First-principles data

[r²SCAN] LaSc2NO2 in P-3m1, neutral Sc vacancy, 24-atom cell: D(E) averaged from about 0.4 eV below to about 0.4 eV above EF = 0.197 states/eV per atom
[HSE06] ferroelectric LiNbO3, substitutional arsenic impurity at the niobium site, substituted fraction x = 1/8: theoretical largest gap near EF = 4.411 eV, theoretical HOMO-LUMO energy gap ΔEHL = 4.411 eV; vs observed: undoped LiNbO3 (R3c): band gap = 4.19 eV (ultraviolet reflectivity)
[r²SCAN] Ti3Cu4Si4 in No. 71: V/N = 13.5 Å³ per atom
[r²SCAN] GeBi3O7 in C2221: V/N = 13.7 Å³ per atom
[r²SCAN] FeIr5 in Cmmm, neutral Ir vacancy (site 1 of 3), 48-atom cell: D(E) averaged from about 0.4 eV below to about 0.4 eV above EF = 0.939 states/eV per atom, spin polarization near the Fermi level = 0.91 %, total spin moment ms of the cell = 0.359 μB, maximum local spin moment = 3.255 μB
[HSE06] Ni2Cu4Al9 in No. 164, neutral vacant copper site (next to 8 Al and 3 Cu), supercell size: 45 atoms, reference: pure elements (remark: doubtful: it includes the strain energy of another functional's geometry): formation energy = 0.67 eV
[GGA-PBEsol] α-CuI2O6, substitutional gold impurity at the copper site, substituted fraction x = 1/4: theoretical largest gap near EF = 0.736 eV, theoretical HOMO-LUMO energy gap ΔEHL = 0.000 eV
[r²SCAN] high-temperature Ru2Ge3, substitutional tungsten impurity at the ruthenium site (site 1 of 3), substituted fraction x = 1/16: energy of substitution = 2.65 eV
[HSE06] RuRhPt6 in P4/mmm, neutral Ru vacancy, 32-atom cell, from the pure elements (remark: doubtful: it includes the strain energy of another functional's geometry): formation energy = 0.52 eV
[HSE06] Y2Ru2BSi2 in C2/m, Cl substituting for B, 1 in 4: D(E) averaged from about 0.4 eV below to about 0.4 eV above EF = 0.340 states/eV per atom
[vdW-DF-cx] V2ReMoS8 in No. 25, neutral antisite molybdenum on the vanadium sublattice (site 1 of 2), supercell size: 24 atoms, reference: pure elements (remark: doubtful: it includes the strain energy of another functional's geometry): formation energy = -0.05 eV
[r²SCAN+rVV10] ScCrO4 in No. 141: D(E) averaged from about 0.4 eV below to about 0.4 eV above EF = 0.309 states/eV per atom, spin polarization near the Fermi level = 99.54 %, maximum local spin moment = 0.866 μB
[PBEsol+DMFT] Heusler FeCo2Ge in No. 225, substitutional silicon impurity at the germanium site, substituted fraction x = 1/8: largest persistent d-electron local moment in the paramagnet = 2.544 μB, maximum short-time (τ = 0) d-shell moment = 2.736 μB
[HSE06] Rb2MgCl2I2 in No. 139, (100) slab, film 5.1 angstroms in thickness: electron affinity = 1.81 eV
[r²SCAN] Sn2Si3C4Ge in No. 44, (010) slab, film 5.1 angstroms in thickness: WF = 5.09 eV
[GGA-PBEsol] Ge4Si9C in No. 8, neutral vacant silicon site (site 9 of 9), calculated in a cell of 28 atoms: D(E) averaged from about 0.4 eV below to about 0.4 eV above EF = 0.188 states/eV per atom
[r²SCAN] TiAl3-type Pd3In, substitutional thallium impurity at the indium site, substituted fraction x = 1/8: D(E) averaged from about 0.4 eV below to about 0.4 eV above EF = 0.479 states/eV per atom
[r²SCAN] L21 MnCo2Sn, substitutional magnesium impurity at the cobalt site, substituted fraction x = 1/16: D(E) averaged from about 0.4 eV below to about 0.4 eV above EF = 0.447 states/eV per atom, spin polarization near the Fermi level = 0.71 %, total spin moment ms of the cell = 43.55 μB, maximum local spin moment = 3.567 μB
[GGA-PBEsol] V8Ni in No. 139: V/N = 12.6 Å³ per atom
[HSE06] Y5AuSe4 in No. 87, (100) slab, film 13.6 angstroms in thickness (remark: doubtful: it includes the strain energy of another functional's geometry): surface energy σ = 0.97 J m-2
[r²SCAN+rVV10] Mn2Sn3O8 in No. 12, substitutional phosphorus impurity at the oxygen site (next to 3 Sn), substituted fraction x = 1/16 (remark: doubtful: it includes the strain energy of another functional's geometry): energy of substitution = 4.62 eV
[r²SCAN] SrZnGa2 in Cmcm, (110) surface, 8.5 Å film: D(E) averaged from about 0.2 eV below to about 0.2 eV above EF = 0.320 states/eV per atom
[HSE06] TaMo2N3 in No. 162, neutral vacant molybdenum site (site 1 of 3), calculated in a cell of 36 atoms (remark: doubtful: the average over energy may be far from the value at the Fermi level itself, and can even change the other way): D(E) averaged from about 0.4 eV below to about 0.4 eV above EF = 0.272 states/eV per atom
[GGA-PBEsol] Hf2CoCuGe2 in No. 156, (11-20) slab, film 6.1 angstroms in thickness: D(E) averaged from about 0.2 eV below to about 0.2 eV above EF = 0.693 states/eV per atom, spin polarization near the Fermi level = -8.00 %, maximum local spin moment = 0.611 μB